DFT results

When a Si dangling bond (backed by three C) with added SH near the interface of nitrided SiO2 on the polar faces of 4H-SiC (0.7 Å into the 4H-SiC from interface 1, the Si face, (0001), of 4H-SiC against nitrided SiO2) is calculated with HISS (remark: one site in one model; shallow levels aren't counted; a lower structure may be missing; its depth differs with its charge), the stable net charge throughout the forbidden gap of the 4H polytype of SiC is 0.00 e.